Calculations on intermetallic Pd5Sn [No. 12] with LDA (remark: doubtful: it includes the strain energy of another functional's geometry) yield a ΔEf of -0.34 eV/atom.